{"compound": "second transition state in the aqueous cleavage of the Si-N bond of Si(OH)3-N(SiH3)2 (a cluster model of silicon nitride) by two HF", "system": "3 further explicit waters, etchant at 1 mol/L, its parts already together, associative path; at this point: H transfer", "method": "B3LYP-D4/C-PCM", "Si–N(leaving group) distance [angstrom]": 1.742, "unsigned wavenumber of the imaginary mode [1/cm]": 391}
{"compound": "TaN", "space_group": "P-6m2", "system": "He trapped at a vacancy of N, He next to 2 N and 4 Ta", "method": "r2SCAN meta-GGA", "remark": "not checked against measurements", "binding energy Eb between the vacancy and the He interstitial (zero-point vibrations omitted, positive if binding is favourable) [eV]": 1.52, "binding energy Eb between the vacancy and the He interstitial (zero-point vibrations included, positive if binding is favourable) [eV]": 1.60}
{"compound": "dissociation of adsorbed cyclo[CH2CH2CH2CH2CH2] into cyclo[CH2CH2CH2CH2CH]* and H* on W(110)", "method": "rev-vdW-DF2", "stretched C-H bond length in the TS geometry (bond breaking) [angstrom]": 1.56, "TS imaginary mode frequency with a frozen slab (absolute value) [1/cm]": 834, "net QTAIM charge on the adsorbate in the transition state [e]": -0.38, "zero-point energy contribution to the forward activation barrier [eV]": -0.14}
{"compound": "3-atom In cluster on bare NiSi(010), in the setting Pnma, whose b is the shortest axis", "system": "lowest-energy geometry found, no chemical reaction with the support", "method": "RPBE", "remark": "the same calculation in r2SCAN+rVV10 missed its lab check; the thin slab distorts; the surface is metastable, as it has a lower form", "−E_form per atom of the adsorbed cluster, relative to isolated adatoms (positive = stable) [eV]": -0.07, "single-atom removal energy, referenced to an isolated adatom on the surface [eV]": -0.09, "mean adsorption energy per atom relative to free atoms (positive = exothermic) [eV]": 2.55}
{"compound": "unsaturated bond on a C atom bonded to three Si atoms, close to the interface of Al2O3 on 4H-SiC(0001)", "system": "0.9 Å into the 4H-SiC from interface 2, the C face, (000-1), of 4H-SiC against Al2O3, total charge 0, reaction: C• + H2 → C-H + H", "method": "r2SCAN+rVV10", "remark": "one path at one site in one model; the released atom ends up bonded, not free; the products have a lower arrangement; the same calculation in HSE06 missed its lab check", "back-reaction barrier, Eb,rev [eV]": 0.29}
{"compound": "tetragonal (P42/nmc) phase of Hf0.5Zr0.5O2 doped with Ga on 6.25% of cation sites, with 1.56% of the O sites vacant for charge compensation", "system": "polar-phase (001) in-plane lattice, ε∥ = -2%, this phase in its lowest-energy epitaxial orientation, single quasirandom Hf15Zr15Ga2O63 supercell", "method": "HSE06 on r2SCAN+rVV10 geometries", "remark": "not checked against measurements; the tetragonal cell is distorted, and is tetragonal only on average", "energy of the highest filled state with respect to the polar Pca2_1 film's, with the anions as the alignment reference [eV]": -0.16, "CBM relative to the polar Pca21 film's CBM, anion-aligned [eV]": 0.31}
{"compound": "methylated a-SiO2 (SiOCH model) with 2.8 Si-CH3 and 1.4 OH per nm²", "system": "reaction [C4H11O3Si]* + Ru(tmm)(CO)3 → [C4H11O3Si]Ru(tmm)(CO)2* + CO (Ru(tmm)(CO)3 = tricarbonyl(trimethylenemethane)ruthenium) at a full inhibitor layer of butyltrihydroxysilane (bound by Si(nBu)(OH)3 → SiC4H11O3* + H*; 2.8 per nm²), less one molecule per cell,, 1.45 nm² surface unit cell, gas-phase pressure of 10 Pa", "method": "transition-state theory on optB88-vdW//r2SCAN+rVV10", "remark": "not checked against measurements; an unconfirmed saddle; one patch of a glass that a learned potential made; the slab may have a lower form; with estimated vibrations", "Arrhenius Ea of the reaction from the adsorbed state at 250 °C [eV]": 1.96, "log10[k(250 °C)/s⁻¹] for the adsorbed precursor state reacting": -5.8, "common logarithm of the rate coefficient for the reverse process (per second) at 250 °C": 8.2, "log10 of the reactive uptake coefficient at 250 °C": -14.8}
{"compound": "gas-phase EI fragmentation pathway CH2FCF2 + e⁻ → C2HF3 + H⁺ + 2e⁻", "system": "parent molecule: 1,1,2-trifluoroethyl radical", "method": "ωB97M-V//ωB97X-D3(BJ)", "remark": "not checked against measurements", "thermochemical threshold at 0 K [eV]": 15.25}
{"compound": "layered Ruddlesden-Popper perovskite Ba2TiO4", "system": "(001) film at 0% biaxial strain, space group Fmm2, the ideal Ruddlesden-Popper cell's axes a ≤ b, single domain at 0 K and fixed strain", "method": "DFT (PBEsol)", "remark": "the same calculation in r2SCAN+rVV10 missed its lab check; functionals disagree on whether it's polar; the cell is polar, so this may be a frozen ferroelectric's response", "mean zero-frequency dielectric permittivity ε(0)": 108, "out-of-plane static κ": 21.0, "εs along a": 152, "static permittivity in the b direction": 152, "static dielectric constant along c": 21.0}
{"compound": "N2H4 adsorbed on Ru(0001), with a quarter layer of O in hcp hollows (2×2)", "system": "coverage 0.99 per nm², intact", "method": "vdW-DF2", "shortest bond from adsorbate N to surface Ru [angstrom]": 2.29}
{"compound": "Sb adsorbed on free-standing monolayer 1T-HfS2", "method": "HSE06 hybrid DFT", "remark": "such sites, shapes and spins missed their lab check", "out-of-plane height of Sb above the monolayer's outer atomic plane in the +1 charge state [angstrom]": 2.44, "Bader charge of the Sb atom in charge state +1 [e]": 0.62, "M_tot (spin only, q = 0) [μB]": 1, "d_min(Sb–S) in charge state 0 [angstrom]": 2.44, "out-of-plane height of Sb above the monolayer's outer atomic plane in the 0 charge state [angstrom]": 1.89, "Bader charge of the Sb atom in charge state 0 [e]": 0.33}
{"compound": "bare TiN(100)", "system": "reaction Hhfac → hfac* + H* (by O-H scission, with the H going to the surface's N; Hhfac = hexafluoroacetylacetone (enol)), 1.16 nm² cell, gas at 10 Pa", "method": "transition-state theory on r2SCAN+rVV10", "remark": "this method missed its lab check on sticking probabilities; the product can fall back, so it assumes a further step that takes 1 s", "log₁₀ of the net reaction rate per surface site (s⁻¹) at 150 °C, side reactions ignored": -4.8, "log₁₀ of the net reaction rate per surface site (s⁻¹) at 250 °C, side reactions ignored": -4.0, "log₁₀ of the net reaction rate per surface site (s⁻¹) at 350 °C, side reactions ignored": -3.5, "log₁₀ of the net reaction rate per surface site (s⁻¹) at 450 °C, side reactions ignored": -3.2}
{"compound": "first transition state in the aqueous cleavage of the Si-N bond of Si(NHSiH3)2F-NHSiH3 (a cluster model of silicon nitride) by HF with H3PO4", "system": "3 further explicit waters, etchant at 1 mol/L, its parts already together, associative path; at this point: Si-F forms and H transfer", "method": "ωB97M-V/SMD//B3LYP-D4", "Si(central)–N(leaving) Wiberg index": 0.57, "IAO net charge q(Si) of the central atom [e]": 1.87, "IAO partial charge of the leaving nitrogen atom [e]": -0.98, "Si-F Wiberg bond order (forming bond)": 0.07}
{"compound": "gas-phase EI fragmentation pathway CH2ClI + e⁻ → CH2Cl + I⁺ + 2e⁻", "method": "r2SCAN-D4//ωB97X-D3(BJ)", "thermochemical threshold at 0 K [eV]": 12.32}
{"compound": "a shorted capacitor of wurtzite GaN (0001) between Ta-ended TaN(111) electrodes", "system": "8 cation planes thick, rock-salt TaN strained to fit the film, single domain, at the interface that the polarization points toward", "method": "r2SCAN+rVV10", "remark": "not checked against measurements; an interface reacted; the film reconstructed here", "interface distance d from the film's terminal cations to the electrode's first atomic layer [angstrom]": 3.00, "vertical buckling in the electrode's terminating layer at the interface [angstrom]": 0.00, "net Bader charge on the half of the electrode adjacent to the interface [e/nm²]": 13.56, "mean Bader charge q_Bader of the film's outermost N [e]": -1.63, "largest outward offset of the film's N from its terminal cation layer [angstrom]": 1.92}
{"compound": "CH3CCH* → CH2CCH* + H* on Al/Ir-terminated IrAl(110)", "method": "harmonic transition-state theory on rev-vdW-DF2", "remark": "this method missed its lab check on barriers", "log10(k1/s⁻¹), forward step, T = 200 °C": 2.3, "log10(k1/s⁻¹), forward step, T = 300 °C": 4.2, "log10(k1/s⁻¹), forward step, T = 400 °C": 5.4, "log10 of the site-normalized backward rate constant in s⁻¹ at unit coverages, 300 °C": 3.4, "log10 of the probability of reaction per surface impingement from the gas at 300 °C": 0.0}